First-principles data

compound & space group & functional & width of hyperbolic range [eV] & mean interband ε2 from 800 to 2500 nm \\
\hline
LaMg4Ge2 & P42/mnm & r²SCAN & 0.00 & 33 \\